DFT results

r²SCAN+rVV10 gives rubidium gallium tin telluride (RbGaSnTe4) (Ama2, no. 40) a volume of 39 Å³ per atom. r2SCAN gives rubidium gadolinium oxide (Rb17Gd5O16) (Cm, no. 8) a density of 4.43 g/cm³, an energy above competing phases of 7 meV/atom and a cohesive energy of 4.06 eV/atom. r2SCAN gives CsRb2(BF4)F2 (Cm, no. 8) a formation energy of -3.1 eV per atom. PBEsol gives copper magnesium sulfide (Cu2Mg3S4) (R-3m, no. 166) a calculated band gap of 1.6 eV. r²SCAN+U gives CoO (P63/mmc) a largest altermagnetic splitting of 0.47 eV, a mean altermagnetic splitting of 0.086 eV and a lead of the best altermagnetic order over the best other of 38.8 meV per magnetic atom. r²SCAN+U gives manganese iron fluoride (MnFeF8) (Imm2, no. 44) a magnetic moment of 0.0 μB per atom. HSE06 gives La2PtH4O2 (Fmmm, no. 69) a calculated band gap of 2.5 eV. r²SCAN+U gives silver ferrite (I-42d, no. 122) a largest atomic moment of 3.70 μB, a magnetisation of 0.00 T and a lead of parallel spins over the best other order of -263 meV per magnetic atom.